Calculated properties

Compound  Symmetry  Theory  Calculated bandgap [eV]
trigonal Al2 Cu1 Ru3  No. 156  LDA (VWN)  0.00